Relaxed structures from a DFT study of C on As's site at the As core of the Frank partial of vacancy type in GaAs (F-43m)

They can include metastable forms and reference structures, such as a clean host or a free molecule. Learned potentials proposed many of the starting structures, and made any amorphous part.

The defect in the dipole's cell (As307CGa308, charge +1), relaxed in r2SCAN:
616
Lattice="21.3215 -21.2769 -1.8854 20.0624 21.2769 1.9412 0 0 16.0337" pbc="T T T"
Ga 10.266 -3.618 -0.067
Ga 26.29 -11.049 0.039
As 26.294 -8.592 0.039
As 19.377 -8.491 0.05
Ga 21.701 -7.751 0.048
Ga 28.549 -7.643 0.018
Ga 14.803 -7.352 0.036
Ga 7.861 -6.635 0.035
As 21.71 -5.306 0.043
As 28.522 -5.231 0.029
As 14.828 -4.905 0.022
Ga 24.013 -4.546 0.041
Ga 17.183 -4.309 0.043
As 7.904 -4.161 0.018
Ga 30.56 -3.896 0.044
Ga 3.346 -2.96 0.025
As 24.105 -2.113 0.035
Ga 29.549 -1.711 0.042
Ga 26.371 -1.234 0.026
As 3.489 -0.474 0.036
Ga 12.615 -0.527 0.029
As 19.105 -18.339 0.09
Ga 21.492 -17.576 0.092
As 21.583 -15.113 0.071
Ga 23.94 -14.336 0.064
Ga 16.943 -14.093 0.071
As 23.969 -11.875 0.052
As 16.998 -11.625 0.058
Ga 19.344 -10.942 0.058
Ga 12.43 -10.393 0.068
As 12.442 -7.933 0.071
As 33.08 -7.493 0.05
Ga 35.275 -6.275 0.067
As 35.281 -3.745 0.06
Ga 37.637 -2.853 0.061
As 17.229 -1.888 0.059
Ga 19.551 -1.159 0.054
As 37.707 -0.355 0.05
As 12.541 1.831 0.903
Ga 9.595 7.342 1.839
As 9.609 9.859 1.911
Ga 11.702 11.284 1.938
Ga 27.466 -14.295 2.05
As 27.482 -11.799 2.046
Ga 29.717 -10.681 2.006
As 15.919 -8.248 2.045
As 29.779 -8.21 2.029
Ga 25.154 -7.772 2.044
As 8.959 -7.557 2.046
Ga 11.307 -6.953 2.046
Ga 31.898 -6.806 2.049
As 25.155 -5.322 2.043
As 18.293 -5.174 2.044
As 11.317 -4.461 2.037
Ga 20.611 -4.449 2.047
Ga 27.419 -4.406 2.032
As 31.894 -4.292 2.048
Ga 13.712 -4.047 2.022
As 4.502 -3.83 2.027
Ga 6.889 -3.162 2.03
As 20.689 -2.012 2.042
As 27.733 -1.973 2.034
As 13.669 -1.625 2.009
Ga 23 -1.25 2.042
Ga 16.071 -1.046 2.044
As 7.169 -0.646 2.024
As 34.064 -0.309 2.045
Ga 4.806 0.317 2.012
Ga 31.873 0.99 2.036
As 22.993 1.178 2.035
As 16.221 1.346 2.033
Ga 25.303 1.948 2.034
Ga 18.503 2.113 2.042
As 4.989 2.813 2.002
As 32.155 3.475 2.025
Ga 7.398 3.611 2.033
Ga 34.539 4.033 2.024
As 25.303 4.357 2.029
As 18.507 4.539 2.04
Ga 27.649 4.928 2.025
Ga 20.808 5.309 2.027
As 7.381 6.152 1.964
As 34.65 6.522 2.01
As 27.727 7.362 2.009
As 14.085 7.631 2.017
As 20.842 7.746 2.005
Ga 30.105 7.868 2.008
Ga 23.16 8.481 2.005
Ga 16.33 8.572 2.005
As 30.125 10.328 1.995
As 23.187 10.924 1.989
As 16.302 11.015 1.98
Ga 25.528 11.606 1.99
Ga 18.608 11.861 1.98
As 25.56 14.055 1.975
As 18.633 14.318 1.966
Ga 20.973 15.102 1.97
As 21.039 17.563 1.959
As 22.687 -18.402 2.098
Ga 17.934 -17.485 2.092
As 25.124 -15.146 2.069
As 18.06 -15.004 2.076
Ga 20.421 -14.272 2.075
As 20.478 -11.808 2.062
As 13.546 -11.327 2.062
Ga 22.814 -11.043 2.057
Ga 15.896 -10.703 2.059
As 22.842 -8.585 2.051
Ga 18.268 -7.613 2.052
Ga 34.055 -2.942 2.055
Ga 38.947 0.458 2.051
Ga 13.625 5.29 2.449
C 11.77 5.096 3.332
As 12.697 1.649 3.382
As 10.973 6.797 3.809
As 19.966 20.88 3.947
As 12.446 -7.927 4.026
Ga 28.532 -7.614 4.031
Ga 14.809 -7.353 4.049
As 28.512 -5.212 4.041
As 14.834 -4.91 4.033
Ga 17.189 -4.312 4.045
Ga 30.56 -3.893 4.049
Ga 3.35 -2.954 4.024
As 24.108 -2.115 4.05
As 17.246 -1.891 4.022
Ga 29.548 -1.709 4.023
Ga 19.564 -1.16 4.033
As 3.5 -0.469 3.994
Ga 1.159 0.402 3.992
As 30.533 0.493 4.045
Ga 35.356 0.516 4.039
As 26.401 1.14 4.05
Ga 21.869 2.023 4.036
Ga 15.052 2.149 3.981
As 8.633 2.696 4.037
As 35.615 3.05 4.033
Ga 3.759 3.655 3.987
As 28.737 4.115 4.048
As 21.909 4.457 4.035
Ga 31.124 4.48 4.041
Ga 24.22 5.193 4.045
As 31.211 6.94 4.018
Ga 33.574 7.486 4.016
As 24.275 7.623 4.008
As 17.451 7.789 4.02
Ga 12.916 8.336 3.986
Ga 26.615 8.278 3.991
Ga 19.747 8.595 4.016
As 12.899 10.746 3.979
As 26.644 10.714 3.988
As 19.753 11.04 3.99
Ga 29.017 11.256 3.996
Ga 15.143 11.785 3.983
Ga 22.08 11.801 3.991
As 15.152 14.257 3.964
As 22.12 14.257 3.976
Ga 24.473 14.972 3.981
Ga 17.469 15.134 3.968
As 17.502 17.602 3.955
Ga 19.869 18.403 3.958
As 19.106 -18.338 4.099
Ga 21.492 -17.577 4.1
As 21.58 -15.114 4.082
Ga 23.936 -14.338 4.075
Ga 16.942 -14.097 4.078
As 23.964 -11.875 4.064
As 16.999 -11.629 4.064
Ga 26.281 -11.044 4.051
Ga 19.347 -10.943 4.066
Ga 12.436 -10.385 4.05
As 26.289 -8.587 4.051
As 19.38 -8.492 4.057
Ga 21.706 -7.753 4.057
As 33.07 -7.457 4.069
Ga 7.858 -6.633 4.052
Ga 35.274 -6.259 4.075
As 21.714 -5.307 4.052
Ga 24.02 -4.55 4.051
As 7.898 -4.157 4.052
As 35.279 -3.734 4.061
Ga 10.263 -3.636 4.143
Ga 37.636 -2.847 4.069
Ga 26.378 -1.243 4.052
Ga 12.653 -0.697 4.058
As 37.706 -0.35 4.055
Ga 8.285 0.168 4.123
As 19.568 1.271 4.057
Ga 11.091 3.415 4.108
As 15.178 4.525 4.14
Ga 17.44 5.363 4.058
As 10.341 -1.211 4.779
Ga 28.614 1.824 4.805
Ga 9.568 7.356 5.815
As 7.356 6.171 5.923
As 9.597 9.884 5.865
Ga 29.712 -10.668 5.986
As 29.779 -8.196 6.027
Ga 13.743 -4.007 6.035
As 4.473 -3.837 6.034
Ga 6.838 -3.144 6.046
As 20.661 -2.02 6.05
As 13.865 -1.56 6.01
Ga 22.977 -1.259 6.05
Ga 16.218 -1.034 6.05
As 6.938 -0.6 6.05
Ga 4.668 0.353 6.018
Ga 31.931 0.869 6.046
As 22.942 1.168 6.044
Ga 25.225 1.907 6.042
Ga 18.431 2.121 6.05
As 4.967 2.833 5.991
As 32.151 3.412 6.034
Ga 7.389 3.637 6.006
Ga 34.524 4.024 6.036
As 25.343 4.338 6.031
Ga 27.672 5.061 6.028
Ga 20.823 5.3 6.049
As 34.648 6.515 6.024
As 14.02 7.519 5.997
As 27.712 7.459 6.016
As 20.869 7.741 6.013
Ga 30.107 7.886 6.015
Ga 16.27 8.521 6.019
Ga 23.18 8.486 6.013
As 30.132 10.341 6.003
As 23.194 10.927 5.997
As 16.291 10.983 5.989
Ga 11.675 11.33 5.968
Ga 25.537 11.589 5.999
Ga 18.6 11.849 5.992
As 25.563 14.044 5.988
As 18.629 14.311 5.975
Ga 20.971 15.101 5.977
As 21.041 17.563 5.963
As 22.688 -18.401 6.108
Ga 17.933 -17.482 6.101
As 25.132 -15.143 6.079
As 18.059 -15.001 6.087
Ga 20.42 -14.269 6.085
Ga 27.483 -14.299 6.062
As 20.479 -11.805 6.074
As 27.486 -11.8 6.053
As 13.535 -11.308 6.069
Ga 22.816 -11.04 6.071
Ga 15.895 -10.715 6.066
As 22.844 -8.582 6.064
As 15.919 -8.265 6.05
Ga 25.158 -7.77 6.061
As 8.973 -7.569 6.052
Ga 18.266 -7.619 6.059
Ga 11.356 -7.085 6.058
Ga 31.889 -6.776 6.064
As 25.158 -5.319 6.059
As 18.289 -5.182 6.051
As 11.407 -4.654 6.051
Ga 20.606 -4.455 6.054
Ga 27.427 -4.412 6.06
As 31.887 -4.266 6.063
Ga 34.069 -2.948 6.066
As 27.754 -1.977 6.056
As 34.125 -0.335 6.054
Ga 38.955 0.458 6.059
As 16.109 1.37 6.056
As 18.522 4.545 6.077
Ga 13.989 5.067 6.173
As 12.068 3.515 6.455
As 10.368 -1.191 7.304
Ga 28.611 1.826 7.279
Ga 8.331 0.23 7.944
As 10.685 6.922 7.885
Ga 7.862 -6.637 8.049
As 14.84 -4.935 8.031
As 7.908 -4.164 8.028
Ga 10.27 -3.622 7.955
Ga 3.35 -2.951 8.038
Ga 26.372 -1.238 8.046
Ga 12.713 -0.669 7.966
As 3.494 -0.465 8.042
Ga 1.155 0.403 8.027
As 30.529 0.493 8.045
As 26.398 1.145 8.039
As 19.574 1.264 8.042
As 8.584 2.856 8.044
As 35.616 3.048 8.04
Ga 3.762 3.66 7.992
As 28.731 4.122 8.019
As 21.933 4.453 8.048
Ga 31.121 4.481 8.023
Ga 24.237 5.191 8.022
As 31.21 6.941 8.019
Ga 33.57 7.5 8.021
As 24.276 7.622 8.023
As 17.473 7.795 8.013
Ga 12.846 8.217 7.973
Ga 26.615 8.275 8.038
Ga 19.765 8.597 8.011
As 12.877 10.671 7.965
As 26.641 10.709 8.014
As 19.76 11.041 7.996
Ga 29.012 11.25 8.007
Ga 15.115 11.765 7.979
Ga 22.084 11.801 7.998
As 15.142 14.248 7.968
As 22.116 14.256 7.984
Ga 24.465 14.968 7.985
Ga 17.464 15.132 7.974
As 17.503 17.603 7.961
Ga 19.875 18.407 7.965
As 19.99 20.885 7.951
As 19.104 -18.338 8.107
Ga 21.491 -17.574 8.107
As 21.585 -15.111 8.091
Ga 23.943 -14.335 8.086
Ga 16.944 -14.091 8.09
As 23.973 -11.873 8.076
As 16.998 -11.622 8.077
Ga 26.295 -11.045 8.068
Ga 19.346 -10.939 8.077
Ga 12.429 -10.397 8.085
As 26.299 -8.59 8.066
As 19.377 -8.487 8.069
As 12.444 -7.938 8.088
Ga 21.703 -7.75 8.067
Ga 28.559 -7.651 8.064
As 33.069 -7.458 8.071
Ga 14.81 -7.373 8.05
Ga 35.272 -6.261 8.085
As 21.709 -5.303 8.063
As 28.527 -5.237 8.065
Ga 24.014 -4.546 8.061
Ga 17.192 -4.325 8.058
Ga 30.561 -3.895 8.077
As 35.279 -3.735 8.077
Ga 37.637 -2.849 8.078
As 24.102 -2.111 8.056
As 17.249 -1.905 8.073
Ga 29.547 -1.711 8.069
Ga 19.566 -1.167 8.068
As 37.707 -0.352 8.066
Ga 35.357 0.515 8.066
Ga 21.874 2.019 8.055
Ga 17.445 5.371 8.103
Ga 15.103 2.118 8.159
Ga 10.675 4.464 8.207
As 15.186 4.52 8.193
As 12.73 1.7 8.543
Ga 9.446 7.58 9.855
As 9.531 10.027 9.926
Ga 13.726 -4.092 10.036
As 4.499 -3.832 10.04
Ga 6.885 -3.166 10.031
As 13.701 -1.687 10.011
As 7.159 -0.65 10.007
Ga 4.798 0.32 10.022
As 4.946 2.821 10.017
As 32.155 3.475 10.041
Ga 7.334 3.618 10.013
Ga 34.539 4.034 10.041
Ga 27.643 4.927 10.046
As 7.345 6.187 9.971
As 34.651 6.523 10.027
As 27.725 7.361 10.028
As 14.104 7.667 9.971
As 20.857 7.747 10.028
Ga 30.104 7.866 10.026
Ga 23.17 8.484 10.025
Ga 16.351 8.595 10.005
As 30.124 10.325 10.012
As 23.193 10.928 10.007
As 16.312 11.033 9.987
Ga 11.685 11.333 9.958
Ga 25.531 11.607 10.007
Ga 18.619 11.873 9.995
As 25.562 14.056 9.992
As 18.638 14.327 9.981
Ga 20.978 15.109 9.986
As 21.043 17.569 9.974
As 22.675 -18.405 10.118
Ga 17.935 -17.484 10.11
As 25.125 -15.148 10.097
As 18.061 -15.003 10.095
Ga 20.423 -14.271 10.095
Ga 27.47 -14.297 10.084
As 20.478 -11.807 10.082
As 27.483 -11.803 10.085
As 13.546 -11.328 10.079
Ga 22.816 -11.043 10.079
Ga 15.896 -10.7 10.08
Ga 29.723 -10.701 10.108
As 22.842 -8.585 10.072
As 15.916 -8.244 10.072
As 29.784 -8.223 10.094
Ga 25.155 -7.773 10.07
As 8.957 -7.561 10.06
Ga 18.266 -7.61 10.073
Ga 11.306 -6.957 10.062
Ga 31.901 -6.814 10.092
As 25.154 -5.322 10.066
As 18.289 -5.171 10.072
As 11.321 -4.468 10.056
Ga 20.607 -4.446 10.068
Ga 27.421 -4.412 10.064
As 31.896 -4.298 10.079
Ga 34.056 -2.944 10.078
As 20.682 -2.008 10.071
As 27.73 -1.976 10.062
Ga 22.993 -1.247 10.065
Ga 16.091 -1.08 10.063
As 34.064 -0.31 10.063
Ga 38.946 0.458 10.067
Ga 31.872 0.989 10.053
As 22.988 1.181 10.066
As 16.281 1.308 10.09
Ga 25.299 1.949 10.055
Ga 18.546 2.101 10.076
As 25.296 4.358 10.054
As 18.574 4.528 10.079
Ga 20.856 5.309 10.059
Ga 14.028 5.281 10.186
As 11.586 4.809 10.539
As 12.705 1.577 11.149
As 10.846 6.887 11.72
Ga 12.894 8.288 11.946
As 12.446 -7.926 12.044
Ga 3.344 -2.961 12.037
Ga 29.548 -1.712 12.047
Ga 12.68 -0.7 12.035
As 3.489 -0.477 12.002
Ga 1.151 0.398 12.007
Ga 15.006 2.137 11.973
As 8.503 2.602 12.023
As 35.616 3.049 12.05
Ga 3.74 3.654 12.011
As 31.211 6.939 12.035
Ga 33.574 7.486 12.034
As 24.274 7.622 12.031
As 17.445 7.785 12.027
Ga 26.614 8.277 12.011
Ga 19.742 8.593 12.031
As 12.892 10.714 11.968
As 26.643 10.712 12.006
As 19.752 11.039 12.005
Ga 29.016 11.254 12.013
Ga 15.132 11.776 11.989
Ga 22.079 11.799 12.008
As 15.148 14.25 11.976
As 22.119 14.256 11.993
Ga 24.471 14.97 11.997
Ga 17.466 15.131 11.983
As 17.5 17.6 11.97
Ga 19.867 18.402 11.973
As 19.965 20.88 11.959
As 19.105 -18.341 12.119
Ga 21.491 -17.58 12.124
As 21.583 -15.116 12.104
Ga 23.94 -14.341 12.102
Ga 16.941 -14.096 12.096
As 23.965 -11.878 12.088
As 16.996 -11.627 12.084
Ga 26.283 -11.05 12.086
Ga 19.344 -10.942 12.084
Ga 12.436 -10.384 12.068
As 26.289 -8.592 12.078
As 19.376 -8.491 12.076
Ga 21.701 -7.751 12.074
Ga 28.535 -7.625 12.082
As 33.084 -7.505 12.091
Ga 14.805 -7.342 12.081
Ga 7.857 -6.634 12.065
Ga 35.276 -6.277 12.095
As 21.709 -5.305 12.071
As 28.515 -5.22 12.075
As 14.825 -4.895 12.077
Ga 24.013 -4.547 12.069
Ga 17.182 -4.307 12.077
As 7.897 -4.158 12.059
Ga 30.56 -3.896 12.077
As 35.281 -3.746 12.079
Ga 37.636 -2.852 12.086
As 24.101 -2.113 12.07
As 17.229 -1.885 12.072
Ga 19.55 -1.156 12.066
Ga 26.37 -1.238 12.069
As 37.707 -0.354 12.071
Ga 8.219 0.097 12.132
As 30.534 0.49 12.062
Ga 35.356 0.514 12.057
As 26.4 1.144 12.069
As 19.558 1.275 12.114
Ga 21.862 2.024 12.073
Ga 10.947 3.074 12.075
As 28.736 4.115 12.066
As 15.208 4.516 12.131
As 21.903 4.458 12.087
Ga 31.124 4.479 12.058
Ga 24.216 5.192 12.079
Ga 17.466 5.356 12.074
Ga 10.263 -3.626 12.157
As 10.341 -1.191 12.776
Ga 28.615 1.823 12.822
As 9.657 9.743 13.927
Ga 29.762 -10.758 14.034
As 4.455 -3.856 14.05
Ga 4.641 0.329 14.034
As 4.945 2.809 14.012
Ga 7.359 3.591 14.016
Ga 27.675 5.061 14.049
As 7.371 6.118 13.95
As 34.648 6.515 14.041
Ga 9.661 7.147 13.955
As 13.984 7.509 13.971
As 27.713 7.459 14.034
As 20.851 7.737 14.035
Ga 30.108 7.887 14.033
Ga 16.242 8.516 14.017
Ga 23.167 8.48 14.032
As 30.132 10.343 14.021
As 23.187 10.922 14.015
As 16.28 10.976 13.996
Ga 11.701 11.263 13.993
Ga 25.532 11.586 14.016
Ga 18.59 11.842 14.005
As 25.561 14.041 14.004
As 18.624 14.304 13.99
Ga 20.966 15.095 13.993
As 21.036 17.558 13.978
As 22.693 -18.405 14.13
Ga 17.932 -17.485 14.118
As 25.147 -15.152 14.102
As 18.057 -15.004 14.103
Ga 20.417 -14.272 14.102
Ga 27.509 -14.326 14.09
As 20.475 -11.808 14.09
As 27.502 -11.826 14.074
As 13.535 -11.306 14.086
Ga 22.81 -11.041 14.087
Ga 15.892 -10.71 14.086
As 22.839 -8.583 14.079
As 15.915 -8.259 14.075
As 29.799 -8.263 14.055
Ga 25.149 -7.768 14.076
As 8.971 -7.564 14.069
Ga 18.263 -7.616 14.08
Ga 11.355 -7.081 14.073
Ga 31.898 -6.813 14.081
As 25.154 -5.318 14.073
As 18.284 -5.18 14.076
As 11.402 -4.647 14.065
Ga 20.601 -4.453 14.074
Ga 27.417 -4.397 14.072
As 31.896 -4.294 14.078
Ga 13.723 -3.949 14.073
Ga 6.818 -3.182 14.059
Ga 34.071 -2.961 14.082
As 20.654 -2.018 14.075
As 27.749 -1.967 14.068
As 13.809 -1.478 14.084
Ga 22.97 -1.259 14.071
Ga 16.174 -0.994 14.087
As 6.892 -0.657 14.062
As 34.125 -0.342 14.07
Ga 38.954 0.454 14.077
Ga 31.934 0.868 14.062
As 22.943 1.168 14.071
As 16.005 1.412 14.116
Ga 25.225 1.909 14.063
Ga 18.358 2.132 14.086
As 12.254 3.245 14.062
As 32.153 3.411 14.05
Ga 34.525 4.024 14.052
As 25.345 4.339 14.057
As 18.452 4.555 14.144
Ga 13.922 5.062 14.116
Ga 20.774 5.297 14.092
As 10.34 -1.183 15.305
Ga 28.617 1.826 15.295
Ga 10.839 3.768 15.894
Ga 8.279 0.149 15.951
Ga 1.153 0.399 16.049
As 8.544 2.722 16.04
Ga 3.771 3.651 16.023
As 28.737 4.121 16.035
Ga 31.126 4.481 16.039
Ga 24.226 5.19 16.041
As 10.866 6.452 15.991
As 31.211 6.942 16.036
Ga 33.571 7.501 16.038
As 24.271 7.621 16.039
As 17.423 7.784 16.026
Ga 12.859 8.095 16.021
Ga 19.727 8.58 16.027
As 12.889 10.588 15.989
As 26.64 10.709 16.031
As 19.741 11.027 16.012
Ga 29.011 11.253 16.023
Ga 15.109 11.733 16
Ga 22.068 11.788 16.015
As 15.142 14.225 15.986
As 22.104 14.242 16
Ga 24.452 14.952 16.001
Ga 17.46 15.121 15.991
As 17.501 17.595 15.978
Ga 19.873 18.401 15.983
As 19.989 20.88 15.97
As 30.533 0.492 16.061
Ga 35.357 0.512 16.081
As 26.405 1.147 16.055
As 19.549 1.271 16.055
Ga 21.855 2.019 16.07
As 35.615 3.046 16.057
As 21.917 4.453 16.069
Ga 17.25 5.362 16.148
Ga 26.612 8.275 16.055
Ga 14.915 2.221 16.213
As 14.903 4.613 16.316
